Q: What does r²SCAN molecular dynamics give for the recoil ejection of Mo from the surface of molybdenum (110) (clean starting surface, added chlorine coverage 4.8 nm⁻²) (out-of-plane outward kick to Mo, recoil energy 9.989 eV, surface bonds 10 Mo-Mo and 2 Mo-Cl, 1.82 Å below the highest atom, 0.84 nm² cell, T 0 K, one MD run)?
A: The change in potential energy ΔU at t = 143.76 fs is 8.01 eV, the change in potential energy ΔU at t = 192.88 fs is 8.07 eV and the change in potential energy ΔU at t = 255.4 fs is 8.48 eV.

Task: estimate the r²SCAN+rVV10 result for OH-terminated amorphous InGaZnO4 (restructured, HCl uptake of 5.2 molecules nm⁻²) (1.16 nm² supercell) (remark: a rebuilt layer, which a real surface needn't reach; from a provisional projection; one patch of a glass that a learned potential made).
Answer: mean ICOHP in the unmodified structure for the back bonds to O that remain intact when surface Zn binds 1 added Cl and is lifted -2.15 eV and average ICOHP(Zn–O) after modification over the back bonds that remain intact for a lifted surface Zn bound to 1 added Cl -2.37 eV

Task: estimate the r²SCAN on HSE06 geometries result for a N_O-Hf_Al pair in α-aluminum oxide (charge -1, spin 1/2, about C1 symmetry, nucleus: O with 3 Al at 1.81 to 2.05 Å and 1 Hf at 2.21 Å, 2.21 Å from the atom with the most spin) (remark: in a test radical the isotropic part was over 25% off the all-electron value).
Answer: isotropic ¹⁷O HFCC -19.2 MHz and anisotropic part b of the ¹⁷O hyperfine interaction (A∥ = a_iso + 2b) -3.69 MHz

Task: estimate the B3LYP-D4/C-PCM with 12 explicit outer waters result for aqueous [V(C6H4O2)(H2O)4]⁺ (octahedral, triplet, ligand bound by 2 phenolic O; ligand, in any protonation state: catecholate).
Answer: average vanadium–phenolic O bond length 1.970 angstrom, average vanadium–water bond length 2.057 angstrom, hydrogen-bond number N_HB (donor: solute, acceptor: outer waters) 8 and number of hydrogen bonds accepted from outer-sphere water molecules 4

Task: estimate the DFT-PBEsol result for a single W adatom on two layers of pseudomorphic Ru on Rh(111) (remark: the added element's arrangement is assumed).
Answer: nearest-neighbor Ru distance at the saddle point of the minimum-barrier hop 2.27 angstrom, height above the topmost atom of the clean surface at the saddle point of the lowest-barrier hop 1.72 angstrom, Bader charge in the transition state (TS) of the easiest hop 0.44 e and magnitude of the adatom's Hirshfeld spin moment at the transition state of the lowest-barrier hop 0.00 Bohr magnetons

Q: What does hybrid DFT (HSE06) give for a Zr_Hf-S_O pair in monoclinic hafnia (P21/c, #14) (charge +1, spin 1/2, on the O site with 3 Hf at a mean 2.08 Å, about C1 symmetry, nucleus: S with 2 O at 2.35 to 2.58 Å, 3 Hf at 2.43 to 2.78 Å and 1 Zr at 2.89 Å, part of the defect and with the most spin) (remark: this charge is never the stable one)?
A: The ³³S NQCC is -32.5 MHz, the electric field gradient asymmetry parameter is 0.17, the spin density integrated over the atom's Voronoi cell is 0.545 electrons, the s contribution to the site's PAW-sphere spin magnetisation is 0.014 electrons, the net p-electron spin within the atom's projector augmented-wave sphere is 0.360 electrons and the d-projected spin magnetization within the atom's PAW sphere is 0.005 electrons.

Task: estimate the hybrid DFT (HSE06) result for a F_i-B_Ga pair in GaN (gallium(III) nitride) (charge 0, spin 1/2, about Cs symmetry, nucleus: N with 3 Ga at 1.90 to 1.92 Å and 1 F at 2.00 Å, with the most spin).
Answer: net p-electron spin within the atom's projector augmented-wave sphere 0.562 electrons

Q: What does hybrid DFT (HSE06) give for Co_W + H adatom pair in a suspended 2H-WSe2 monolayer (remark: such sites, shapes and spins missed their lab check)?
A: The nearest-neighbour Co–Se distance in charge state -1 is 2.31 angstrom, the net Bader charge of Co in the -1 charge state is 0.42 e, the nearest-neighbour H–Se distance in charge state -1 is 1.49 angstrom, the height of hydrogen above the surface atomic plane of the 2D layer (charge state -1) is 1.18 angstrom, the net Bader charge of H in the -1 charge state is -0.11 e and the total spin magnetisation (q = -2) is 0.0 Bohr magnetons.

Q: What does rev-vdW-DF2 give for an ordered monolayer of the amine C6H7N (R-NH2 → RNH2*, R = phenyl) on unmodified NiAl (110) surface (molecular coverage 4.33 nm⁻², 2 per periodic cell) (remark: not checked against measurements)?
A: The monolayer formation energy per molecule from the uncoated substrate and the vapor (negative values favorable) is -0.90 eV, the areal reaction energy ΔE/A (uncoated surface and gas as reference, ΔE < 0 favorable) is -3.9 eV/nm² and the work function of the unfunctionalized surface is 4.92 eV.

Task: estimate the r²SCAN+rVV10 result for the reaction Ca* + MoF6(g) → [1 Mo in Ca's place, with 4 F adsorbed]* + CaF2(g) at a top Ca atom (originally bonded to 5 O) on bare (100) facet of CaO (1.37 nm² supercell) (remark: not checked against measurements).
Answer: ΔE of the conversion reaction -4.39 eV

Q: What does r²SCAN-D4//ωB97X-D3(BJ) give for the gas-phase dissociative electron attachment e⁻ + AlMe3(PH3) → AlMe2(PH3)⁻ (as loosely held pieces) + CH3 (remark: not checked against measurements; another form is lower in this method)?
A: The thermodynamic threshold (T = 0 K) is 2.83 eV.

Q: What does ωB97M-V//r²SCAN+rVV10 give for RuCp2 adsorbed on β-Si3N4(0001) with 6.0 Cl and 6.0 NH per nm² (undissociated, 0.67 molecules/nm²) (remark: not checked against measurements)?
A: The binding energy to the surface (negative if bound) is -0.49 eV.